formula	symmetry	case	expt.	theory	ΔHf [eV atom⁻¹]
SbAsSe3	#62	-	-	r²SCAN+D4	-0.2
La2Ni5B4	#12	-	-	r²SCAN+rVV10	-0.5
LaRu2B2	Fddd	-	-	DFT (r2SCAN)	-0.6
NdCo2Ge2	I4/mmm	-	-	DFT (r2SCAN)	-0.6
NaAu6Ga4	#187	-	-	DFT (r2SCAN)	-0.2
YPd	#63	-	YPd (phase not stated): formation enthalpy -190 kJ/mol (298 K, high temperature calorimetry)	r²SCAN+rVV10	-0.9
Ba6SnSbN2	#187	-	-	DFT (r2SCAN)	-0.9
AgSbS	Pnma	-	-	hybrid DFT (HSE06)	-0.2
BiOS	I4/mmm	-	-	vdW-DF3-opt2	-0.9
YCoW2O8	Pc	-	-	r²SCAN+U	-2.4
Zn8AlSi7Sb16	#82	-	-	HSEsol	0.0
CaZrNi2As2	P-3m1	-	-	r²SCAN+rVV10	-1.0
TiO2(H)	-	-	TiO2 (phase not stated): formation enthalpy -939.7 kJ/mol (298.15 K)	hybrid DFT (HSE06)	-3.1
HeV8C8	#44	NSP calculation	-	DFT (r2SCAN)	-0.2
ScNiGa5	#123	-	-	r²SCAN+rVV10	-0.5
Ta14Al28C35O	#146	NSP calculation	-	DFT (r2SCAN)	-0.3
AgAl3As2Te2	#115	-	-	r²SCAN+rVV10	-0.5
CrCoP	#62	-	-	DFT (r2SCAN)	-0.6
Ca6Sn2NF	#225	-	-	hybrid DFT (HSE06)	-1.3
Li7O2Br2Cl	#139	-	-	DFT (r2SCAN)	-1.9
Rh3Sn7	#229	-	-	DFT (r2SCAN)	-0.3
Bi8Ir7O29(BO3)	#1	-	-	r²SCANh	-1.0
Ag3Cu3P2S8	P1	-	-	DFT (r2SCAN)	-0.3
RbLa20Ag3S32	#82	-	-	r²SCANh	-2.3